First-principles data

Task: estimate the r²SCAN result for Fe13Si2 (space group P-1).
Answer: electrons per atom (filled shells, Fe 3d) 6.8, band centre from the Fermi level (filled shells, Fe 3d) -2.51 eV, electrons per atom (filled shells, Si 3p) 3.3 and band centre from the Fermi level (filled shells, Si 3p) -4.61 eV

Task: estimate the r²SCAN result for La8PtIn2 (space group C2/m).
Answer: electrons per atom (filled shells, La 5d) 2.3, band centre from the Fermi level (filled shells, La 5d) -1.36 eV, electrons per atom (filled shells, La 4f) 0.1, band centre from the Fermi level (filled shells, La 4f) -1.08 eV, electrons per atom (filled shells, Pt 5d) 8.8 and band centre from the Fermi level (filled shells, Pt 5d) -3.72 eV

Task: estimate the r²SCAN result for Sc2Pt4AlSn (space group Amm2).
Answer: electrons per atom (filled shells, Sc 3d) 1.8, band centre from the Fermi level (filled shells, Sc 3d) -2.68 eV, electrons per atom (filled shells, Pt 5d) 9.0, band centre from the Fermi level (filled shells, Pt 5d) -3.61 eV, electrons per atom (filled shells, Al 3p) 2.2 and band centre from the Fermi level (filled shells, Al 3p) -3.83 eV

Task: estimate the r2SCAN+rVV10 result for Tl4Te2Se5 (space group Cm).
Answer: electrons per atom (filled shells, Tl 6s) 1.9, band centre from the valence band top (filled shells, Tl 6s) -4.95 eV, electrons per atom (filled shells, Tl 6p) 1.1, electrons per atom (filled shells, Te 5s) 1.8, band centre from the valence band top (filled shells, Te 5s) -11.95 eV and electrons per atom (filled shells, Te 5p) 3.6

Q: What does r²SCAN give for Ca3ZnGe5O14 (space group P321)?
A: The electrons per atom (filled shells, Zn 3d) is 9.9, the band centre from the valence band top (filled shells, Zn 3d) is -3.67 eV, the electrons per atom (filled shells, Ge 4s) is 0.5, the band centre from the valence band top (filled shells, Ge 4s) is -7.66 eV, the electrons per atom (filled shells, Ge 4p) is 1.0 and the band centre from the valence band top (filled shells, Ge 4p) is -4.71 eV.

Task: estimate the r2SCAN+rVV10 result for CuInP2Se6 (space group P-31c).
Answer: electrons per atom (filled shells, Cu 3d) 9.8, band centre from the valence band top (filled shells, Cu 3d) -1.39 eV, electrons per atom (filled shells, In 5s) 1.0, band centre from the valence band top (filled shells, In 5s) -6.59 eV, electrons per atom (filled shells, In 5p) 1.6 and electrons per atom (filled shells, P 3p) 3.1

Task: estimate the r²SCAN result for Ti8MnGa2 (space group Immm).
Answer: electrons per atom (filled shells, Ti 3d) 2.9, band centre from the Fermi level (filled shells, Ti 3d) -1.45 eV, electrons per atom (filled shells, Mn 3d) 6.0, band centre from the Fermi level (filled shells, Mn 3d) -2.03 eV, electrons per atom (filled shells, Ga 4s) 1.2 and band centre from the Fermi level (filled shells, Ga 4s) -6.92 eV

Q: What does r²SCAN give for TbCoSn (space group Pnma)?
A: The electrons per atom (filled shells, Tb 5d) is 2.3, the band centre from the Fermi level (filled shells, Tb 5d) is -2.18 eV, the electrons per atom (filled shells, Co 3d) is 7.8, the band centre from the Fermi level (filled shells, Co 3d) is -2.18 eV, the electrons per atom (filled shells, Sn 5s) is 1.3 and the band centre from the Fermi level (filled shells, Sn 5s) is -7.93 eV.

Q: What does r2SCAN+rVV10 give for CsAgTe3 (space group C2/c)?
A: The electrons per atom (filled shells, Te 5p) is 4.4 and the band centre from the valence band top (filled shells, Te 5p) is -2.37 eV.

Task: estimate the r2SCAN+rVV10 result for Mo2SBr2 (space group Cmcm).
Answer: electrons per atom (filled shells, Mo 4d) 5.1, band centre from the valence band top (filled shells, Mo 4d) -2.85 eV, electrons per atom (filled shells, S 3p) 4.4, band centre from the valence band top (filled shells, S 3p) -4.42 eV, electrons per atom (filled shells, Br 4p) 5.2 and band centre from the valence band top (filled shells, Br 4p) -4.18 eV

Task: estimate the r2SCAN+rVV10 result for AuTeSe4 (space group C2/m).
Answer: electrons per atom (filled shells, Au 5d) 9.5, band centre from the Fermi level (filled shells, Au 5d) -4.63 eV, electrons per atom (filled shells, Te 5s) 2.0, band centre from the Fermi level (filled shells, Te 5s) -11.44 eV, electrons per atom (filled shells, Te 5p) 3.7 and band centre from the Fermi level (filled shells, Te 5p) -3.63 eV

Q: What does r²SCAN give for MnFeAlSi (space group Pmmm)?
A: The electrons per atom (filled shells, Si 3p) is 3.1 and the band centre from the Fermi level (filled shells, Si 3p) is -4.89 eV.

Task: estimate the r2SCAN+rVV10 result for CoTaTe4 (space group Pmn2_1).
Answer: electrons per atom (filled shells, Te 5p) 4.2 and band centre from the Fermi level (filled shells, Te 5p) -3.49 eV

Q: What does r²SCAN give for TiPd3Sn (space group Cmcm)?
A: The electrons per atom (filled shells, Sn 5p) is 2.9 and the band centre from the Fermi level (filled shells, Sn 5p) is -3.78 eV.

Task: estimate the r²SCAN result for TaNb2Sn (space group Ama2).
Answer: electrons per atom (filled shells, Sn 5p) 2.9 and band centre from the Fermi level (filled shells, Sn 5p) -3.28 eV

Task: estimate the r²SCAN result for V2Ni9Ga (space group P4/mmm).
Answer: electrons per atom (filled shells, Ga 4p) 2.6 and band centre from the Fermi level (filled shells, Ga 4p) -4.56 eV

Task: estimate the r2SCAN+rVV10 result for RhAuBi4 (space group C2/c).
Answer: electrons per atom (filled shells, Bi 6p) 3.1 and band centre from the Fermi level (filled shells, Bi 6p) -3.39 eV

Task: estimate the r²SCAN result for Cs3Au2 (space group Pnma).
Answer: electrons per atom (filled shells, Cs 5p) 6.0, band centre from the Fermi level (filled shells, Cs 5p) -10.78 eV, electrons per atom (filled shells, Au 5d) 9.9 and band centre from the Fermi level (filled shells, Au 5d) -4.19 eV

Task: estimate the r²SCAN result for GaSn (space group Pm-3m).
Answer: electrons per atom (filled shells, Ga 4s) 1.5, band centre from the Fermi level (filled shells, Ga 4s) -5.05 eV, electrons per atom (filled shells, Ga 4p) 1.7, band centre from the Fermi level (filled shells, Ga 4p) -4.23 eV, electrons per atom (filled shells, Sn 5s) 1.5 and band centre from the Fermi level (filled shells, Sn 5s) -6.46 eV

Q: What does r²SCAN give for NiRh4Pt5 (space group Pmmm)?
A: The electrons per atom (filled shells, Ni 3d) is 8.7, the band centre from the Fermi level (filled shells, Ni 3d) is -2.05 eV, the electrons per atom (filled shells, Rh 4d) is 8.2, the band centre from the Fermi level (filled shells, Rh 4d) is -2.83 eV, the electrons per atom (filled shells, Pt 5d) is 8.9 and the band centre from the Fermi level (filled shells, Pt 5d) is -3.83 eV.

Task: estimate the r2SCAN+rVV10 result for La4SnBi2Te (space group I-4m2).
Answer: electrons per atom (filled shells, La 5d) 2.0, band centre from the Fermi level (filled shells, La 5d) -2.03 eV, electrons per atom (filled shells, La 4f) 0.1, band centre from the Fermi level (filled shells, La 4f) -1.38 eV, electrons per atom (filled shells, Sn 5s) 1.4 and band centre from the Fermi level (filled shells, Sn 5s) -6.48 eV

Q: What does r²SCAN give for Zr5Ir2Bi2 (space group Cmce)?
A: The electrons per atom (filled shells, Bi 6p) is 3.8 and the band centre from the Fermi level (filled shells, Bi 6p) is -2.82 eV.

Task: estimate the r²SCAN result for Y5Mg3 (space group P4/mmm).
Answer: electrons per atom (filled shells, Y 4d) 2.3 and band centre from the Fermi level (filled shells, Y 4d) -1.01 eV

Q: What does r²SCAN give for Ca2ScZn3 (space group Cmmm)?
A: The electrons per atom (filled shells, Sc 3d) is 2.2, the band centre from the Fermi level (filled shells, Sc 3d) is -1.39 eV, the electrons per atom (filled shells, Zn 3d) is 10 and the band centre from the Fermi level (filled shells, Zn 3d) is -7.20 eV.